Calculated properties

GaN in the flat-layer P6_3/mmc-type hexagonal structure (planarity imposed), with Zn on 12.5% and Zr on 12.5% of cation sites, stress-free, one quasi-random Ga36Zn6Zr6N48 cell by HSE06 on r2SCAN+rVV10 geometries (remark: not checked against measurements) => highest filled level relative to the wurtzite phase's (aligned at the anions) 0.37 eV, lowest empty level relative to the wurtzite phase's (aligned at the anions) 0.02 eV
rock salt Al0.67Sc0.33N with Ga on 8.33% of the cation sites, stress-free, one quasi-random Al28Sc16Ga4N48 cell by HSE06 on r2SCAN+rVV10 geometries (remark: not checked against measurements) => highest filled level relative to the wurtzite phase's (aligned at the anions) 1.06 eV, lowest empty level relative to the wurtzite phase's (aligned at the anions) -0.90 eV
ZB GaN containing 4.17% zinc and 4.17% zirconium (cation basis), stress-free, one quasi-random Ga44Zn2Zr2N48 cell by HSE06 on r2SCAN+rVV10 geometries (remark: not checked against measurements) => highest filled level relative to the wurtzite phase's (aligned at the anions) 0.36 eV, lowest empty level relative to the wurtzite phase's (aligned at the anions) -0.20 eV
halite-type AlN with scandium replacing 45.8% of the host cations, stress-free, one quasi-random Al26Sc22N48 cell by HSE06 on r2SCAN+rVV10 geometries (remark: not checked against measurements) => highest filled level relative to the wurtzite phase's (aligned at the anions) 1.02 eV, lowest empty level relative to the wurtzite phase's (aligned at the anions) -0.96 eV
GaN:In (33.3 cat%), layered hexagonal structure with the layers fixed flat, stress-free, one quasi-random Ga32In16N48 cell by HSE06 on r2SCAN+rVV10 geometries (remark: not checked against measurements) => highest filled level relative to the wurtzite phase's (aligned at the anions) 0.17 eV, lowest empty level relative to the wurtzite phase's (aligned at the anions) -0.01 eV
GaN:Y (16.7 cat%), layered hexagonal structure with the layers fixed flat, stress-free, one quasi-random Ga40Y8N48 cell by HSE06 on r2SCAN+rVV10 geometries (remark: not checked against measurements) => highest filled level relative to the wurtzite phase's (aligned at the anions) 0.68 eV, lowest empty level relative to the wurtzite phase's (aligned at the anions) -0.13 eV
rs-Al₀.₆₇Sc₀.₃₃N with 6.25% Ti and 2.08% charge-compensating vacancies on the cation sites, stress-free, one quasi-random Al28Sc16Ti3N48 cell by HSE06 on r2SCAN+rVV10 geometries (remark: not checked against measurements) => highest filled level relative to the wurtzite phase's (aligned at the anions) 0.47 eV, lowest empty level relative to the wurtzite phase's (aligned at the anions) -1.31 eV
rock-salt GaN co-doped with 8.33 at.% Zn and 4.17 at.% Ta (cation basis), stress-free, one quasi-random Ga42Zn4Ta2N48 cell by HSE06 on r2SCAN+rVV10 geometries (remark: not checked against measurements) => highest filled level relative to the wurtzite phase's (aligned at the anions) 0.13 eV, lowest empty level relative to the wurtzite phase's (aligned at the anions) -0.82 eV
rock salt Al0.75Sc0.25N with Gd on 4.17% of the cation sites, stress-free, one quasi-random Al34Sc12Gd2N48 cell by HSE06 on r2SCAN+rVV10 geometries (remark: not checked against measurements; 4f levels left out) => highest filled level relative to the wurtzite phase's (aligned at the anions) 1.23 eV, lowest empty level relative to the wurtzite phase's (aligned at the anions) -0.92 eV
zinc blende AlN doped with 25% Sc on the cation sites, stress-free, one quasi-random Al36Sc12N48 cell by HSE06 on r2SCAN+rVV10 geometries (remark: not checked against measurements) => highest filled level relative to the wurtzite phase's (aligned at the anions) -0.19 eV, lowest empty level relative to the wurtzite phase's (aligned at the anions) -0.76 eV
Al₀.₈₃Sc₀.₁₇N:In (16.7 cat%), layered hexagonal structure with the layers fixed flat, stress-free, one quasi-random Al32Sc8In8N48 cell by HSE06 on r2SCAN+rVV10 geometries (remark: not checked against measurements) => highest filled level relative to the wurtzite phase's (aligned at the anions) 1.02 eV, lowest empty level relative to the wurtzite phase's (aligned at the anions) 0.26 eV
GaN in the flat-layer P6_3/mmc-type hexagonal structure (planarity imposed), with Ca on 4.17% and Hf on 4.17% of cation sites, stress-free, one quasi-random Ga44Ca2Hf2N48 cell by HSE06 on r2SCAN+rVV10 geometries (remark: not checked against measurements) => highest filled level relative to the wurtzite phase's (aligned at the anions) 0.54 eV, lowest empty level relative to the wurtzite phase's (aligned at the anions) -0.02 eV